Computed values

According to r²SCAN, YPd2Al3 in P6/mmm has a unit cell dimension a of 5.362 Å and a unit cell dimension c of 4.203 Å.
At the r2SCAN+rVV10 level, Al8Si(101) surface in #139 (film thickness 14.4 Å) shows a γ_surf of 1.2 J m-2.
At the r2SCAN+D3(BJ) level, TiSnTaS6 in #8 shows an average volume per atom of 21 Å³/atom.
According to HSE, Ru_Zn in B1 ZnO (1 in every 27 substituted) has a substitutional energy of 2.5 eV.
At the r²SCAN level, CaAg6Al6 in C2/m shows a unit cell dimension a of 10.81 Å, a lattice constant b of 9.054 Å and a unit cell dimension c of 5.369 Å.
At the r²SCAN level, a neutral S vacancy in a sheet of Ta2CS2 (35-atom cell) shows a thickness between the outermost atoms of 5.593 Å, an average outward relaxation of the first-neighbor shell around the defect of 0.094 Å and a largest displacement of a host atom of 0.100 Å.
At the WC level, Ni substituting for Ir in Mg4IrPtSn2 in P-6m2 (1 in 4) shows an electronic density of states near the Fermi level (within about 0.4 eV) of 0.229 states/eV per atom.
According to WC, BaPdGe2(11-20) surface in #166 (film thickness 8.6 Å) (remark: doubtful: it includes the strain energy of another functional's geometry) has a γ_surf of 0.8 J m-2.
At the vdW-DF-C09 level, the (110) surface of BaCoTaO5 in C2/c (10.6 Å film) (remark: doubtful: the gap is so narrow that the bands may be crossed or inverted) shows a theoretical energy band gap of 0.0 eV.
According to r²SCAN, V2AlN in #166 has a unit cell dimension a of 2.856 Å, a unit cell dimension c of 19.95 Å, a density ρ of 5.051 g/cm3, a mean nearest-neighbour (NN) spacing of 2.179 Å and a shortest interatomic contact of 1.983 Å.
According to HSE, V_F⁰ (4-fold site) in Li2BF5 in #141 (vs. pure elements, 32 atoms/cell) (remark: doubtful: it includes the strain energy of another functional's geometry) has an E_form of 7.2 eV.
At the GGA-PBEsol level, V4Ru3Co(110) surface in #123 (film thickness 10.5 Å) shows a work function φ of 4.7 eV.
According to r²SCAN, V_Au⁰ (site 2 of 3) in Y4Au3Zn in #25 (32-atom supercell) has an average outward relaxation of the first-neighbor shell around the defect of -0.003 Å and a largest displacement of a host atom of 0.078 Å.
According to r2SCAN+rVV10, MgSnFeF6 in C2 has a net magnetic moment μ of 0.4 μB/atom.
According to r²SCAN, MgY2(001) surface in #63 (film thickness 13.5 Å) has a theoretical energy band gap of 0.0 eV.
According to HSE, Mg3Y3RhPd2(10-10) surface in #189 (film thickness 19.0 Å) has a work function φ of 3.0 eV.
At the GGA-PBEsol level, the (110) surface of Li2ZnGeO4 in Pmn21 (8.2 Å film) shows a theoretical energy band gap of 3.1 eV.
According to r2SCAN+D3(BJ), TlInCl6 in #5 has a G_H of 8.06 GPa, a Hill-averaged Young's modulus of 20.61 GPa, an enthalpy of mixing ΔH_mix from the C2/m end members InCl3 and TlCl3 of 0.943 meV atom⁻¹ and a Poisson's ratio ν_H in the Hill approximation of 0.279.
At the MS1 level, Ti2ZnAl(110) surface in #123 (film thickness 3.9 Å) shows a work function φ of 3.8 eV.
At the GGA-PBEsol level, Y_U in UAsSb in #129 (1 in every 8 substituted) shows an electronic density of states near the Fermi level (within about 0.4 eV) of 1.712 states/eV per atom, a near-E_F spin polarization of 11.43 %, a net spin magnetisation per cell of 2.01 μB and a largest local magnetic moment (spin contribution) of 1.587 μB.
At the LDA level, Pt_Au (site 2 of 2) in Au in #12 (1 in every 27 substituted) (remark: doubtful: it includes the strain energy of another functional's geometry) shows a substitutional energy of 0.2 eV.
According to r2SCAN+D3(BJ), Ga4TeSe3 in #186 has a unit cell dimension a of 3.840 Å and a unit cell dimension c of 32.58 Å.
According to GGA-PBEsol, Ta4Nb2V in #11 has an average volume per atom of 17 Å³/atom.
According to LDA, Sr6InAl(100) surface in #139 (film thickness 8.6 Å) (remark: doubtful: it includes the strain energy of another functional's geometry) has a γ_surf of 0.6 J m-2.